Computed values

CdO6Sn2Zn (space group R32, #155) was studied in PBEsol+U (remark: doubtful: the cell and its end members may not have kept one structure), where its energy of mixing from CdSnO3 and ZnSnO3 in the R-3c structure equals 32.66 meV/atom.